Formula, Space group, Theory, Volume [Å³ per atom]
InCuPr, P-62m, r2SCAN, 22.8